DFT (r2SCAN) run on Ge18Sb5Te50Se27 glass (remark: a learned potential made the glass) finished: static dielectric constant = 20.3
DFT (r2SCAN) run on N40Si32H28 glass (density 2.031 g/cm³) (remark: a learned potential made the glass) finished: static dielectric constant = 5.21
r2SCAN with HSE06's shift run on 45.1SnO2–23.1ZnO–22WO3–9.9Al2O3 glass (mol%) (remark: a learned potential made the glass) finished: calculated Tauc gap = 3.79 eV, refractive index at 633 nm = 1.983
r2SCAN+rVV10 run on 63.6HfO2–33.8ZrO2–2.6La2O3 glass (mol%) (remark: a learned potential made the glass) finished: density = 8.053 g/cm³, Young's modulus = 140 GPa, mean coordination of the cations = 6.53, mean bond length = 2.141 Å, formation energy = -3.71 eV/atom
DFT (r2SCAN) run on 70In2O3–16Al2O3–14Ga2O3 glass (mol%) (remark: a learned potential made the glass) finished: static dielectric constant = 15.0
r2SCAN with HSE06's shift run on amorphous Zr48Ta42Hf10 oxide (remark: a learned potential made the glass) finished: calculated Tauc gap = 4.79 eV, refractive index at 633 nm = 2.176
DFT (r2SCAN) run on glassy Fe63B27Cr5Ta5 (remark: a learned potential made the glass) finished: density = 7.949 g/cm³, mean coordination = 12.0, mean bond length = 2.460 Å, formation energy = 0.00297 eV/atom
r2SCAN+rVV10 run on Hf0.64Si0.36O1.217N0.522 glass (remark: a learned potential made the glass) finished: density = 7.353 g/cm³, Young's modulus = 140 GPa, mean coordination of the cations = 5.31, mean bond length = 2.001 Å, formation energy = -2.80 eV/atom
r2SCAN with HSE06's shift run on 86SiO2–14MgO glass (mol%) (remark: a learned potential made the glass) finished: calculated Tauc gap = 6.98 eV, refractive index at 633 nm = 1.488
DFT (r2SCAN) run on 48.6Ta2O5–38.3Nb2O5–13.1GeO2 glass (mol%) (remark: a learned potential made the glass) finished: static dielectric constant = 19.1
DFT (r2SCAN) run on 22.7In2O3–33.1MgO–23.3SnO2–20.9WO3 glass (mol%) (remark: a learned potential made the glass) finished: static dielectric constant = 15.9
r2SCAN with HSE06's shift run on amorphous Sb50As11Se23S16 (remark: a learned potential made the glass) finished: refractive index at 1550 nm = 4.296
DFT (r2SCAN) run on amorphous Hf58Al24Sr18 oxide (remark: a learned potential made the glass) finished: static dielectric constant = 14.8
r2SCAN+rVV10 run on 38.7SiO2–26.5SrO–24.3TiO2–10.5Al2O3 glass (mol%) (remark: a learned potential made the glass) finished: density = 3.307 g/cm³, Young's modulus = 71.0 GPa, mean coordination of the cations = 5.04, mean bond length = 2.050 Å, formation energy = -3.21 eV/atom
r2SCAN+rVV10 run on La0.77Zr0.23O1.497N0.079 glass (remark: a learned potential made the glass) finished: density = 6.060 g/cm³, Young's modulus = 85.2 GPa, mean coordination of the cations = 6.36, mean bond length = 2.398 Å, formation energy = -3.57 eV/atom
r2SCAN with HSE06's shift run on 93HfO2–7PbO glass (mol%) (remark: a learned potential made the glass) finished: calculated Tauc gap = 4.71 eV, refractive index at 633 nm = 2.114